DFT results

DFT-r2SCAN predicts that Sr5Hg2Si (strontium mercury silicide) (space group #140) has a calculated bandgap of 0.00 eV.

DFT-HSE06 predicts that BeThO3 (space group P21) has a calculated bandgap of 5.90 eV.

DFT-r2SCAN predicts that Mg2ZnF6 (magnesium zinc fluoride) (space group #136) has a calculated bandgap of 6.27 eV.

DFT-r2SCAN predicts that K2LaNb2O7 (potassium lanthanum niobium oxide) (space group #139) has a calculated bandgap of 0.00 eV.

DFT-HSE06 gives BiLi3BrCl5 (space group #1) a calculated bandgap of 4.74 eV.

DFT-PBEsol gives KNaSn2O3 (potassium sodium tin oxide) (space group #8) a calculated bandgap of 1.94 eV.

DFT-HSE06 predicts that Ga4SiS4 (space group Pa-3) has a calculated bandgap of 3.07 eV.

DD-r2SCANH with spin-orbit coupling predicts that SiSeS (space group #98) has a calculated bandgap of 3.38 eV.

DFT-HSE06 predicts that Na2Cu2ZrS4 (space group C2/m) has a calculated bandgap of 0.84 eV.

DFT-r2SCAN predicts that LiPHF5 (space group #2) has a calculated bandgap of 8.71 eV.

r2SCAN+D4 gives LaSbTe4 (space group #99) a calculated bandgap of 0.00 eV.

evGW0 gives LiVN2 (lithium vanadium nitride) (space group #122) a calculated bandgap of 2.43 eV.

DFT-r2SCAN predicts that Ta2BS2 (space group #164) has a calculated bandgap of 0.00 eV.

DFT-HSE06 predicts that HfTiO4 (hafnium titanium oxide) (space group #35) has a calculated bandgap of 4.26 eV. As measured, HfTiO4 (orthorhombic, Pbcn) has an optical gap of 3.42 eV (nanostructure, nanocrystalline sputtered film, allowed indirect transition, optical transmission).

DFT-r2SCAN gives KLiTiS3 (potassium lithium titanium sulfide) (space group #15) a calculated bandgap of 1.32 eV.

DFT-HSE06 predicts that ZrSe2 (zirconium selenide) (space group #166) has a calculated bandgap of 0.95 eV. When ZrSe2 (phase not stated) is measured, the band gap is 1.2 eV (single crystal, 298 K, indirect, E perpendicular to c, optical transmission).

DFT-r2SCAN predicts that Ba2RuH4 (barium ruthenium hydride) (space group #139) (spin polarisation off) has a calculated bandgap of 0.00 eV.

DFT-HSE06 gives MgHgCd2Te4 (space group C2) a calculated bandgap of 1.81 eV.

DFT-HSE06 predicts that In2Zn2N3F (space group #115) has a calculated bandgap of 1.30 eV.

DFT-HSE06 gives AgNbS2 (silver niobium sulfide) (space group #166) a calculated bandgap of 0.28 eV.

DFT-r2SCAN gives Rb2ZnTiO4 (rubidium zinc titanium oxide) (space group #36) a calculated bandgap of 3.91 eV.

DFT-HSE06 predicts that Y2O2CN2 (space group #194) has a calculated bandgap of 5.18 eV.

an optimally tuned hybrid with spin-orbit coupling predicts that HgSiSe3 (space group #20) has a calculated bandgap of 2.48 eV.

GW (G0W0@r2SCAN) gives Sc2O3HF (space group #6) a calculated bandgap of 7.34 eV.

DD-r2SCANH with spin-orbit coupling predicts that Cs2HfF6 (space group P-3m1) has a calculated bandgap of 12.78 eV.

DFT-HSE06 gives LiRaLaCl6 (lithium radium lanthanum chloride) (space group #143) a calculated bandgap of 6.03 eV.

DFT-HSE06 gives HgBi4P2 (mercury bismuth phosphide) (space group #12) a calculated bandgap of 0.00 eV.

DFT-PBEsol gives Y2TcH6 (space group Fm-3m) a calculated bandgap of 0.00 eV.

DFT-HSE06 predicts that NaAcS2 (sodium actinium sulfide) (space group #166) has a calculated bandgap of 3.66 eV.

DFT-HSE06 gives Ba4Zn5As2O6 (space group I4/mmm) a calculated bandgap of 0.00 eV.

GW (G0W0@r2SCAN) predicts that K4P3H7 (space group #146) has a calculated bandgap of 5.27 eV.

HSE06+D3 predicts that HgI2 (space group I-42d) has a calculated bandgap of 2.36 eV. Experimentally, HgI2 (red tetragonal, P42/nmc) has a band gap of 2.1 eV (300 K).